Q: What does r2SCAN+rVV10 give for the band of the bend of OH bonded to Hf (mixed with the torsion of OH bonded to Si; the higher in wavenumber of 2 such; one mode per cell) at the reacting site after the step O-Hf(C5H5)(OH)2* + H2O → O-Hf(OH)3* + CpH (earlier: HfCp(NMe2)3 binds at O-H and loses NMe2 as HNMe2, then H2O replaces the grafted group's NMe2 with OH, releasing HNMe2 (twice)) on OH-terminated α-cristobalite SiO2(101) with 4.9 single Si-OH groups per nm² (1.6 nm² supercell) (remark: not checked against measurements; the product may have lower forms; less sure, as it couples to atoms that were held)?
A: The infrared intensity (per cell, field normal to the surface) is 2.0 km/mol.

Q: What does r2SCAN+rVV10 give for the band of the wag of SiH2 bonded to two Si (mixed with the twist of SiH2 bonded to two Si; one mode per cell) at the reacting site after the step Si2H6(g) → Si2H5* + H* (at the two atoms of one dimer (bare Si and bare Si)) on otherwise H-terminated Si(001)-2×1 (2.4 nm² supercell) (remark: not checked against measurements; the product may have lower forms)?
A: The infrared intensity (per cell, field normal to the surface) is 42 km/mol.

Q: What does r2SCAN+rVV10 give for the band of the skeletal bend at O bonded to Al, C and Ru (mixed with the rock of CH3 bonded to C; the higher in wavenumber of 2 such; one mode per cell) at the reacting site after the step AlMe2(OiPr) → AlMe(OiPr)* + Me* on bare ruthenium (0001) substrate (1.0 nm² supercell) (remark: not checked against measurements; the product may have lower forms)?
A: The infrared intensity (per cell, field normal to the surface) is 2.0 km/mol.

Q: What does r2SCAN+rVV10 give for the band of the symmetric N-H stretch of NH2 bonded to Hf (one mode per cell) at the reacting site before the step N-HfCl2(NH2)* + NH3 → N-HfCl(NH2)2* + HCl (earlier: HfCl4 binds at N-H and loses Cl as HCl, then NH3 replaces the grafted group's Cl with NH2, releasing HCl) on (0001) surface of β-Si3N4 bearing 6.0 NH2 and 6.0 NH per square nanometer (1.5 nm² supercell) (remark: not checked against measurements)?
A: The infrared intensity (per cell, field normal to the surface) is 0.0 km/mol.